Calculated properties

Pb4Se3Te [R3m] by GW (G0W0@r²SCAN) -> calculated band gap 1.15 eV
monoclinic Pb2H2Cl4 [P2_1/c] by hybrid DFT (HSE06) -> calculated direct band gap 1.970 eV, hole eff. mass (directional harmonic avg.) 1.177 m_0
rhombohedral ordered In0.25Ga0.75P0.5As0.5 [R3m] by DFT (r2SCAN) -> calculated band gap 0.61 eV
orthorhombic Mn2Li3Au3 [Pmmm] by MACE-MPA-0 (machine-learned potential) (remark: not the ground state) -> volume 16.1 Å³/atom
tetragonal Mn2CoGe [P4/mmm] by DFT (LDA) -> average DOS within approximately ±0.2 eV of the Fermi level 0.864 states/eV per atom, mean Fermi speed 2.154 10⁵ m/s, near-E_F spin polarization -17.31 %, largest single-site spin moment (m_max) 2.494 μ_B
KTlInF7 [Immm], Imm2 order with 100% unlike pairs by DFT-PBEsol (remark: doubtful) -> hole eff. mass (directional harmonic avg.) 3.269 m_0
Ta2FeIr2NiZn2 [P-4m2] by PBEsol+DMFT -> largest long-lived d-shell local moment in the paramagnetic state 0.464 μ_B, maximum short-time (τ = 0) d-shell moment 1.768 μ_B, effective mass enhancement 1.312
rhombohedral Sr3Bi2O4Te2 [R-3m] by SevenNet-l3i5+D3(BJ) (machine-learned potential) -> volume 21.4 Å³/atom
SrAuSe2 [C2/m] by MACE-MPA-0 (machine-learned potential) -> volume 28.3 Å³/atom
HfZr2S3Se3 [Cm], -0.8% biaxial strain in the (001) plane by rev-vdW-DF2 -> hole eff. mass (directional harmonic avg.) 0.280 m_0, E_strained − E_unstrained 1.507 meV atom⁻¹, average in-plane stress (tensile positive) -1.203 GPa
monoclinic Mn3FeSn2F12 [C2] by DFT (r2SCAN) -> calculated band gap 1.19 eV
LaPtAuGa2 [P4/nmm] by PET-MAD-S 1.6 (machine-learned potential) -> incompressibility 99 GPa
LuNiGa5 [P4/mmm] by hybrid DFT (HSE06) -> incompressibility 88 GPa
trigonal W2VS5Te [P3m1], on the lattice of W2ZrS5Te by DFT (LDA) -> average DOS within approximately ±0.2 eV of the Fermi level 0.325 states/eV per atom, near-E_F spin polarization -35.23 %, largest single-site spin moment (m_max) 0.436 μ_B
orthorhombic Rh4CuAl3 [Pmmm], at 1.5 GPa by vdW-DF-cx -> average DOS within approximately ±0.2 eV of the Fermi level 0.415 states/eV per atom
tetragonal Mg4RuZn3 [P4/mmm] by PET-OMat-S (machine-learned potential) -> elastic stiffness coefficient c44 44.58 GPa, Hill-averaged Poisson ratio 0.281